Calculated properties

| crystal | system | functional | remark | result |
|---|---|---|---|---|
| TiN(111) surface with 1 ML of NH at the lattice positions of the next N layer | reaction Ru(dmbd)(CO)3 → Ru(dmbd)(CO)2* + CO (Ru(dmbd)(CO)3 = tricarbonyl(2,3-dimethylbutadiene)ruthenium), 0.93 nm² cell | RPBE//r²SCAN+rVV10 | r2SCAN+rVV10 missed its lab check on barriers; the saddle may be that of another motion | activation barrier (from the adsorbed state) 1.67 eV; transition-state energy (relative to the separated reactants) 2.02 eV |
| amorphous WO3 with 4.1 OH per nm² (a model of tungsten's native oxide), carrying the product of Mo(PhEt)2 → Mo(PhEt)* + PhEt | reaction Mo(PhEt)* + H2 → Mo(H2)* + PhEt, 1.46 nm² cell | r²SCAN+rVV10 | not checked against measurements; a lower path may exist; from a constrained structure, not a true saddle; one patch of a glass that a learned potential made; the precursor's own reaction is doubtful | activation barrier (from the adsorbed state) 1.23 eV; transition-state energy (relative to the separated reactants) 1.12 eV |
| native oxide of Co metal (wurtzite CoO(0001) model, 5.7 bridging OH groups per nm²) | reaction Ru(acac)2(CO)2 → Ru(acac)(CO)2* + acac* (Ru(acac)2(CO)2 = bis(acetylacetonato)dicarbonylruthenium), 1.40 nm² cell | optB88-vdW//r²SCAN+rVV10 | r2SCAN+rVV10 missed its lab check on barriers; a lower path may exist; a lower, reacted state exists; this method nearly closes the oxide's gap | activation barrier (from the adsorbed state) 1.21 eV |
| Cu (110), bare | reaction MoCl5 → MoCl5* (between the inhibitors) at a full inhibitor layer of butanethiol (bound by BuSH → C4H9S* + ½ H2; 5.6 per nm²), less one molecule per cell,, 1.08 nm² cell | optB88-vdW//r²SCAN+rVV10 | not checked against measurements; the adsorbed precursor is ionized, so this holds only at about one per cell; the inhibitors move aside, over an unknown barrier; the top may be a constrained point on the way into the layer | activation barrier (from the adsorbed state) 0.43 eV |
| bare W(110) | reaction C2H5S* + H2O → EtSH + OH* at a full inhibitor layer of ethanethiol (bound by EtSH → C2H5S* + ½ H2; 6.1 per nm²), 1.48 nm² cell | rev-vdW-DF2//r²SCAN+rVV10 | r2SCAN+rVV10 missed its lab check on layers' densities and losses | activation barrier (from the adsorbed state) 0.52 eV; transition-state energy (relative to the separated reactants) 0.42 eV; reaction energy (from the separated reactants to the adsorbed products) 0.23 eV; reaction energy (from the separated reactants to the separated products) 1.46 eV; desorption energy of the gaseous product 1.23 eV |
| amorphous MoO₃ slab with a surface OH density of 4.1 per nm², modeling the native oxide on molybdenum | reaction O-H* + Mo(MeCp)(CO)2(NO) → O-Mo(CO)2(NO)* + MeCpH (Mo(MeCp)(CO)2(NO) = dicarbonyl(methylcyclopentadienyl)(nitrosyl)molybdenum), 1.46 nm² cell | r²SCAN+rVV10 | this method missed its lab check on barriers; a higher saddle may lie on the way; a lower path may exist; a spin crossing wasn't calculated; one patch of a glass that a learned potential made | activation barrier (from the adsorbed state) 1.19 eV; transition-state energy (relative to the separated reactants) 0.06 eV |
| amorphous Al₂O₃ with 7.2 OH/nm² | reaction SiH3Cl → SiH3* + Cl* (with one of the surface's OH pulled off it and onto the Si in the product's settled form, so that the unit has no bond to the surface), 1.11 nm² cell | ωB97M-V//r²SCAN+rVV10 | r2SCAN+rVV10 missed its lab check on barriers; a lower path may exist; includes a surface proton's move; one patch of a glass that a learned potential made; the slab has a lower form | activation barrier (from the adsorbed state) 1.30 eV |
| amorphous HfO₂ with 6.7 OH/nm² | reaction O-H* + Ru(acac)3 → O-Ru(acac)2* + Hacac (Ru(acac)3 = tris(acetylacetonato)ruthenium), 2.39 nm² cell | rev-vdW-DF2//r²SCAN+rVV10 | r2SCAN+rVV10 missed its lab check on barriers; one patch of a glass that a learned potential made | activation barrier (from the adsorbed state) 1.30 eV; transition-state energy (relative to the separated reactants) 0.11 eV |
| amorphous Si₃N₄, surface groups: 4.3 NH₂/nm² + 4.3 NH/nm² | reaction [C4H10O3Si]H* + MoCl5 → [C4H10O3Si]MoCl4* + HCl at a full inhibitor layer of butyltrihydroxysilane (bound by Si(nBu)(OH)3 + NH2* → SiC4H11O3* + NH3; 3.4 per nm²), 1.16 nm² cell | HSE06-D3(BJ)//r²SCAN+rVV10 | not checked against measurements; from a constrained structure, not a true saddle; its edge-sharing tetrahedra may be unusually reactive; its electronic state is in doubt; one patch of a glass that a learned potential made; the slab has a lower form | activation barrier (from the adsorbed state) 1.03 eV |
| Si(100)-(2×1), with one H on each dimer atom, carrying the product of Si-H* + Ru(C6H6)(chd) → Si-Ru(C6H6)(chd·H)* | reaction Ru(C6H6)(chd·H)* + H2 → RuH(C6H6)* + chd·H2, 1.18 nm² cell | HSE06-D3(BJ)//r²SCAN+rVV10 | not checked against measurements; a higher saddle may lie on the way; a lower path may exist; the saddle covers only part of the step | activation barrier (from the adsorbed state) 1.03 eV; transition-state energy (relative to the separated reactants) 0.93 eV |
| H/Co(0001) (θ = 1 ML, fcc hollows) | reaction MoO2Cl2 → MoO2Cl* + Cl*, 0.84 nm² cell | r²SCAN+rVV10 | this method missed its lab check on barriers; an unconfirmed saddle | activation barrier (from the adsorbed state) 1.26 eV; transition-state energy (relative to the separated reactants) 0.80 eV |
| Mo (110), bare | reaction C3H9Si* → CH3* + C2H6Si* at a full inhibitor layer of (diethylamino)trimethylsilane (bound by SiMe3(NEt2) → C4H10N* + SiC3H9*; 1.3 per nm²), 1.54 nm² cell | r²SCAN+rVV10 | this method missed its lab check on layers' densities and losses | activation barrier 0.46 eV |